First-principles data

r²SCAN gives the (110) Ni4Be2Zn2Si surface (I4mm) a work function φ of 4.88 eV.
HSE predicts that Na4MgMoN4 (I222) has a computed minimum direct band gap of 3.18 eV and a computed SOC-corrected band gap of 3.01 eV.